reaction cod* + O* → cyclo[CCH2CH2CHCHCH2CH2CH]* + OH* on Ru(0001), cod: 1,5-cyclooctadiene by rev-vdW-DF2 (remark: not checked against measurements) -> energy of reaction with all species adsorbed separately 0.30 eV
reaction Al(N(CH3)2)(CH3)2* → Al(CH3)2* + N(CH3)2* on Mo(321) by RPBE//rev-vdW-DF2 (remark: this method puts whole depositions too far uphill) -> energy of reaction with all species adsorbed separately -0.85 eV